Task: estimate the optB88-vdW result for substitutional hafnium on the niobium site (HfNb) in orthorhombic NbTe5 in Cmcm (1 in every 6 substituted) (remark: doubtful: it includes the strain energy of another functional's geometry).
Answer: substitution energy -1.52 eV

Task: estimate the WC result for substitutional lithium on the silver site (LiAg) in orthorhombic PtAg2Cu3 in Pmmm (1 in every 12 substituted) (remark: doubtful: it includes the strain energy of another functional's geometry).
Answer: substitution energy -0.85 eV

Task: estimate the HSE06 result for substitutional bismuth on the tin site (BiSn) in cubic Cu7Sn in Fm-3m (1 in every 4 substituted) (remark: doubtful: it includes the strain energy of another functional's geometry).
Answer: substitution energy 1.06 eV

Task: estimate the PET-OMAD-S (machine-learned potential) result for Pd substituting for Cu in IrCoCuSi in F-43m (1 in 8).
Answer: substitution energy 0.75 eV

Task: estimate the r2SCAN+rVV10 result for substitutional lead on the indium site (PbIn) in orthorhombic Sc4InAlN6 in Pmm2 (1 in every 4 substituted).
Answer: substitution energy 2.97 eV

Task: estimate the PBEsol result for substitutional gallium on the indium site (GaIn) in rhombohedral Sc3Ni8In in R3m (1 in every 4 substituted).
Answer: substitution energy -0.18 eV

Task: estimate the mBEEF result for substitutional tin on the yttrium site (SnY) in orthorhombic YAlO3 (1 in every 8 substituted) (remark: doubtful: it includes the strain energy of another functional's geometry).
Answer: substitution energy 7.65 eV

Q: What does PBEsol give for substitutional chlorine on the selenium site (ClSe) in hexagonal NaSe in P63/mmc (1 in every 16 substituted) (remark: doubtful)?
A: The substitution energy is -0.96 eV.

Q: What does PBEsol give for substitutional indium on the aluminum site (InAl) in monoclinic Ca3Al2Si2 in C2/m (1 in every 10 substituted)?
A: The substitution energy is 0.09 eV.

Q: What does LDA give for substitutional germanium on the lead site (GePb) in trigonal Ti6Pb2O in P-3m1 (1 in every 6 substituted) (remark: doubtful: it includes the strain energy of another functional's geometry)?
A: The substitution energy is -0.89 eV.

Q: What does r²SCAN give for substitutional iron on the palladium site (FePd) (site 2 of 4) in tetragonal Y2Pd9Te in P4/mmm (1 in every 36 substituted)?
A: The substitution energy is 1.58 eV.

Task: estimate the HSE06 result for substitutional chlorine on the carbon site (ClC) in hexagonal Nb2CN in P63/mmc (1 in every 8 substituted) (remark: doubtful: it includes the strain energy of another functional's geometry).
Answer: substitution energy 1.17 eV

Task: estimate the HSE06 result for Pt substituting for Ru in TaRuRhNi in Pmmm (1 in 8).
Answer: substitution energy -0.87 eV

Q: What does r²SCAN give for substitutional copper on the palladium site (CuPd) (next to 4 Ca and 8 Pd) in tetragonal CaTaPd6 in P4/mmm (1 in every 24 substituted) (remark: doubtful)?
A: The substitution energy is 0.81 eV.

Task: estimate the PBEsol result for Na substituting for Ba in Ruddlesden-Popper Ba2ZrO4 in I4/mmm (1 in 10).
Answer: substitution energy 4.39 eV

Q: What does LDA give for substitutional iron on the tellurium site (FeTe) in hexagonal GaTe (1 in every 16 substituted) (remark: doubtful: it includes the strain energy of another functional's geometry)?
A: The substitution energy is 4.27 eV.

Task: estimate the r²SCAN result for substitutional gallium on the silicon site (GaSi) (site 3 of 5) in monoclinic Si5C in P2/m (1 in every 20 substituted).
Answer: substitution energy 0.53 eV

Task: estimate the rVV10 result for substitutional tin on the lead site (SnPb) in trigonal Pb2GeBr6 in P-31m (1 in every 6 substituted).
Answer: substitution energy 0.35 eV

Task: estimate the PBEsol result for substitutional chlorine on the selenium site (ClSe) (site 1 of 2) in monoclinic Sc2Se3 in C2/m (1 in every 18 substituted) (remark: doubtful).
Answer: substitution energy -0.69 eV

Task: estimate the r²SCAN result for substitutional nickel on the tin site (NiSn) in hexagonal Cu3Sn in P63/mmc (1 in every 6 substituted) (remark: doubtful).
Answer: substitution energy 0.52 eV

Q: What does PET-OMat-S (machine-learned potential) give for substitutional potassium on the strontium site (KSr) in hexagonal Sr2H3NO6 in P-62m (1 in every 4 substituted)?
A: The substitution energy is 4.57 eV.

Q: What does HSE06 give for substitutional zinc on the gallium site (ZnGa) (site 4 of 4) in rhombohedral HgGa4Sb4Se in R3m (1 in every 16 substituted) (remark: doubtful: it includes the strain energy of another functional's geometry)?
A: The substitution energy is 0.61 eV.

Q: What does PBEsol give for Ni substituting for Pt in LuPtAs in P63/mmc (1 in 12)?
A: The substitution energy is 0.39 eV.

Q: What does r2SCAN+D3(BJ)+SOC give for substitutional gold on the mercury site (AuHg) in rhombohedral Na3HgF6 in R3 (1 in every 4 substituted) (remark: doubtful: it includes the strain energy of another functional's geometry)?
A: The substitution energy is -0.61 eV.